First-principles data

We ran HSE12 on MgCd₃O₄ (P4̄3m) (uniaxial strain ε = -1.5% along [110]) and found that its lowest q = 0 optical phonon frequency ν_opt (minus sign if imaginary) is 86.94 cm-1.